| compound | space group | case | functional | volume [Å³/atom] |
|---|---|---|---|---|
| Nb16CuPt | Cmmm, orthorhombic | +0.8% biaxial strain in the (010) plane | HSE06 | 17.4 |
| Cd2Sn2AsSb3 | C2, monoclinic | -1.5% biaxial strain in the (100) plane | PET-MAD-S 1.6 (machine-learned potential) | 32.7 |